First-principles data

Compound & Space group & Case & Theory & Remark & Result \\
\hline
MgPd$_{3}$O$_{6}$ & Cmmm, no. 65 & point defect Li$_{Mg}$, 1/4 substitution & DFT (r2SCAN) & - & unit-cell parameter a 7.104 Å; unit-cell parameter b 9.944 Å; c-axis length 3.095 Å; mean dopant-site bond length (CN = 8) 2.322 Å; volume change per atom -0.256 % \\
HfZr3V4C6N2 & Pm & - & hybrid DFT (HSE06) & doubtful: the cells may differ in a second way, such as a distortion that only some of them made, so their differences needn't come from the stated change & D(E) averaged from about 0.4 eV below to about 0.4 eV above E$_{F}$ 0.277 states/eV per atom; Hf$_{2}$V$_{2}$C$_{3}$N–Zr$_{2}$V$_{2}$C$_{3}$N mixing energy (R$\bar{3}$m endmembers as reference) 0.766 meV/atom \\
Cs$_{2}$CdAsH & P2$_{1}$/m, no. 11 & - & PET-OMat-S+D3(BJ) (machine-learned potential) & - & V/N 34.0 Å³/atom \\
Mg$_{2}$YBiO$_{6}$ & R3, no. 146 & point defect Sn$_{Bi}$, 1/4 substitution & HISS & - & calculated maximum gap around the Fermi energy 3.198 eV; calculated energy gap between occupied and unoccupied states 0.556 eV; cell spin magnetic moment 1 μB; maximum spin magnetic moment on a single atom 0.292 μB \\
Hf$_{3}$TaSe$_{8}$ & P$\bar{3}$m1, no. 164 & point defect Ta$_{Hf}$[0] (site 2 of 2), 36-atom supercell, referenced to the pure elements & r2SCAN+D3(BJ) & - & defect formation energy 2.22 eV \\
RbLiZnSe$_{2}$ & I$\bar{4}$m2, no. 119 & point defect Zn$_{Li}$[0], 25-atom supercell, referenced to the pure elements & DFT (PBEsol) & - & defect formation energy 2.74 eV \\
ScPdCu2Ni2 & Imm2 & - & hybrid DFT (HSE06) & - & calculated band-gap energy 0.00 eV \\
Fe$_{2}$Pd & Fd$\bar{3}$m, no. 227 & point defect V$_{Fe}$[0], palladium-rich, 24 atoms/cell & DFT (r2SCAN) & - & defect formation energy 0.92 eV \\
AuSn & - & (110) slab, approximately 15 Å thick, with Pd on the outermost Au sites & DFT (PBEsol) & - & vacuum work function 4.27 eV \\
Rb2PdH6 & Fm-3m & Sr substituting for Rb, 1 in 8 & MS-PBEl & - & calculated maximum gap around the Fermi energy 3.720 eV; calculated energy gap between occupied and unoccupied states 0.000 eV \\
HfRhNiSn & F$\bar{4}$3m, no. 216 & point defect Ni$_{Sn}$[0], 32-atom supercell, referenced to the pure elements & hybrid DFT (HSE06) & doubtful: it includes the strain energy of another functional's geometry & defect formation energy 1.65 eV \\
HfTiSe4 & Pc & - & DFT (r2SCAN) & - & formation energy from the elements -1.20 eV per atom \\
α-quartz SiO$_{2}$ & P3$_{2}$21, no. 154 & point defect Na$_{Si}$, Na doping level: 16.7% & DFT (PBEsol) & doubtful: the cell's symmetry or starting geometry may have kept it from a lower structure & cell spin magnetic moment 3 μB; maximum spin magnetic moment on a single atom 0.606 μB \\
Ba2Au3Zn4Sn & C222 & Cd substituting for Zn (site 2 of 3), 1 in 12 & r2SCAN+rVV10 & - & substitutional energy 0.06 eV \\
CePdCd & P$\bar{6}$2m, no. 189 & (10$\bar{1}$0) slab, film thickness 13.1 Å & DFT (PBEsol) & - & maximum spin magnetic moment on a single atom 0.984 μB \\
Ta6Mo & - & (10-11) film, about 8 Å thick ({653} on the underlying cubic axes), with Nb for the outermost Ta & DFT (r2SCAN) & - & vacuum work function 3.83 eV \\